DFT results

CHC(ads) on O-precovered Rh(111) with an O areal density of 7.9 × 10^14 cm⁻², supercell area of 1.01 nm² by RPBE//rev-vdW-DF2 (remark: the same calculation in rev-vdW-DF2 missed its lab check on clean surfaces; the layer rearranges into a higher form than its reference, and a lower one may exist; the search may have missed a lower arrangement of the layer) -> formation energy (reference species: CH4(g), H2(g)) 4.63 eV, change in adsorption energy relative to the clean surface (positive = weaker binding) 1.42 eV
MFM capacitor at 0 V (ferroelectric: tetragonal P4mm BaTiO3 (001), both electrodes: Ir (001)), 16 cation planes thick, ending in TiO2 below and BaO above, fcc Ir strained to fit the film, abrupt single-domain model, at the top electrode by PBEsol on r2SCAN+rVV10 geometries (remark: the same calculation in r2SCAN+rVV10 missed its lab check; carriers spilled into the film in r2SCAN+rVV10, so barriers and fields reflect a pinned band edge, not the interface; includes any change in the interface's bonding) -> change in electron barrier height on polarisation reversal (pointing away from the electrode minus towards it) -0.87 eV
gas-phase ion-pair formation e⁻ + Mo(NtBu)2Cl2 → Mo(NtBu)Cl2⁻ + NtBu⁺ (rearranged) + e⁻ by PBE0-D3(BJ)//ωB97X-D3(BJ) (remark: not checked against measurements; a ground state's spin is unsure) -> minimum energy thermochemically required for the reaction at 0 K 8.85 eV
amorphous Si3N4 with 4.3 NH2 and 4.3 NH per nm², reaction [C5H7O2]* + MoOF4 → F* + [C5H7O2]MoOF3 at a full inhibitor layer of acetylacetone (enol) (bound by Hacac + NH2* → C5H7O2* + NH3; 3.4 per nm²), 1.16 nm² cell, gas at 10 Pa by transition-state theory on HSE06-D3(BJ)//r2SCAN+rVV10 (remark: not checked against measurements; its edge-sharing tetrahedra may be unusually reactive; one patch of a glass that a learned potential made; the slab has a lower form; with estimated vibrations) -> decadic logarithm of the rate coefficient in s⁻¹ for reaction out of the adsorbed state at 400 °C -13.0
LaNi2AsN (space group Cmcm, orthorhombic), r2SCAN cell and atomic positions, with b > c > a by PBEsol + Boltzmann transport with a constant mean free path (remark: the same calculation in r2SCAN missed its lab check; a component's sign depends on the scattering that is assumed) -> ordinary Hall coefficient for B ∥ a and ωcτ ≪ 1 at 295 K (RH < 0 for electrons) -0.025 ×10⁻¹⁰ m³/C, ordinary RH at 295 K (H ∥ b, low-field limit, negative if electron-like) -0.995 ×10⁻¹⁰ m³/C, RH (ordinary, B → 0, B ∥ c, T = 295 K, negative if electron-like) -1.62 ×10⁻¹⁰ m³/C, ordinary RH at 295 K (low-field limit, directional average, negative if electron-like) -0.880 ×10⁻¹⁰ m³/C
amorphous Ga-Zn oxide (Ga:Zn = 1:2), O atom (bonded to 2 Ga and 1 Zn; 3.84 Å from the defect) at interstitial H (charge -1; as H on metal; nearest metals Zn at 1.6 Å, Zn at 1.8 Å, Zn at 2.8 Å, Zn at 3.2 Å and Ga at 3.3 Å) by HSE06 on r2SCAN geometries (remark: such values missed their lab check; a learned potential made the glass; usually not the lowest form at this charge; includes a lasting rearrangement of the glass) -> ¹⁷O quadrupole coupling constant (C_Q) 6.37 MHz
the aqueous cleavage of the Si-O bond of Si(OSiH3)(CH3)2-OSiH3 (a cluster model of a low-k organosilicate) by HF2⁻, 3 further explicit waters, etchant at 1 mol/L, associative path by ωB97M-V/C-PCM//B3LYP-D4 (remark: this method missed its lab check; the change with temperature is unreliable) -> log10 of the per-bond transition state theory rate in s⁻¹ at 80 °C in 1 M etchant -1.5
monoclinic (P21/c) Hf0.5Zr0.5O2 with Sr on 6.25% of the cation sites and compensating vacancies on 3.12% of the O sites, clamped to the polar phase's (001) plane at -2% biaxial strain, in its own lowest orientation, one quasi-random Hf15Zr15Sr2O62 cell by GGA-PBEsol (remark: not checked against measurements) -> shortest axis of the pseudocubic unit cell 4.939 Å, intermediate axis length of the pseudocubic unit cell 5.160 Å, maximum pseudocubic lattice parameter 5.374 Å
Sc (space group P63/mmc, hexagonal), I3 (T2) fault on the (0001) plane by RPBE on r2SCAN geometries (remark: not checked against measurements) -> planar fault energy 158 mJ/m²
the gas-phase dissociative ionization e⁻ + GeI2 → GeI⁺ + I + 2 e⁻ by PBE0-D3(BJ)//ωB97X-D3(BJ) (remark: not checked against measurements) -> minimum energy thermochemically required for the reaction at 0 K 9.99 eV
helium–rhenium neutral-atom pair in isolation, interaction energy as a fraction of the bare internuclear repulsion, lowest state identified by scalar-relativistic r2SCAN (remark: not checked against measurements; lacks spin-orbit coupling, which matters here) -> ratio of the interatomic potential to the unscreened nuclear Coulomb repulsion at 1.2 Å 0.00470, ratio of the interatomic potential to the unscreened nuclear Coulomb repulsion at 1.3 Å 0.00346, ratio of the interatomic potential to the unscreened nuclear Coulomb repulsion at 1.4 Å 0.00270, ratio of the interatomic potential to the unscreened nuclear Coulomb repulsion at 1.5 Å 0.00224, ratio of the interatomic potential to the unscreened nuclear Coulomb repulsion at 1.6 Å 0.00173, ratio of the interatomic potential to the unscreened nuclear Coulomb repulsion at 1.8 Å 0.00112
dimerized Si(100) slab (2×1 reconstruction, one terminal H per dimer atom), band of the symmetric C-H stretch of CH3 bonded to C (one mode per cell) at the reacting site after the step Si-H* + Si(nPr)Cl3 → Si-Si(nPr)Cl2* + HCl, 1.2 nm² surface cell by rev-vdW-DF2 (remark: the product may have lower forms) -> harmonic normal-mode frequency 2935 cm⁻¹
sapphire (Al2O3), Al-site Pd (Pd_Al), energetically preferred configuration in each charge state by HSE (remark: the supercell may bias an open shell's anisotropy; not checked against measurements) -> variation in defect formation energy with Fermi level at the top of the valence band, charge state -1, isotropic volume change of -1.5% 261 meV, variation in defect formation energy with Fermi level at the top of the valence band, charge state -1, isotropic volume change of +1.5% -254 meV, ΔE_form (-2% biaxial strain, (001) plane, q = -1, EF at VBM) 502 meV, ΔE_form (+2% biaxial strain, (001) plane, q = -1, EF at VBM) -719 meV, change in defect formation energy at -1% strain under uniaxial stress along [100] for charge state -1, most favorable orientation, Fermi level at the VBM 86 meV, change in defect formation energy at +1% strain under uniaxial stress along [100] for charge state -1, most favorable orientation, Fermi level at the VBM -128 meV
scission of Al(CH3)ClF* into Al(CH3)F* and Cl* on γ-TiAl(110) terminated by Al by rev-vdW-DF2 (remark: this method puts whole depositions too far uphill) -> reaction energy E_rxn, non-interacting separate adsorbates 0.22 eV
gas-phase reaction BBr3(NH3) → BBr3 + NH3 by a collision-limit estimate on r2SCAN-D4//PBE0-D3(BJ) (remark: not checked against measurements) -> log10 of an upper bound on the high-pressure rate constant in s⁻¹ at 200 °C 6.1, log10 of an upper bound on the high-pressure rate constant in s⁻¹ at 300 °C 8.1, log10 of an upper bound on the high-pressure rate constant in s⁻¹ at 400 °C 9.6
carbon–rubidium neutral-atom pair in isolation, energetically lowest electronic state obtained by scalar-relativistic r2SCAN -> E_HOMO at R = 0.4 Å -3.48 eV, E_HOMO at R = 0.45 Å -3.43 eV, E_HOMO at R = 0.5 Å -3.56 eV, E_HOMO at R = 0.6 Å -4.10 eV, E_HOMO at R = 0.7 Å -4.35 eV, E_HOMO at R = 0.8 Å -4.04 eV